DFT results

crystal & space group & functional & result \\
\hline
Au5CaPd & I-4m2, No. 119 & r²SCAN & Ca 3d PDOS at EF (states/eV/Ca atom) 0.14; Pd 4d PDOS at EF (states/eV/Pd atom) 0.25; Au 5d PDOS at EF (states/eV/Au atom) 0.085 \\
IrNTi3 & Imma, No. 74 & r²SCAN & plasma energy 3.13 eV; root-mean-square Fermi velocity 3.84 ×10⁵ m/s; resistivity–mean free path product (ρλ) 20.7 ×10⁻¹⁶ Ω m²; minimum plasma frequency 2.82 eV; ωp,max 3.35 eV; figure of merit ρλ along the optimal transport axis 17.8 ×10⁻¹⁶ Ω m² \\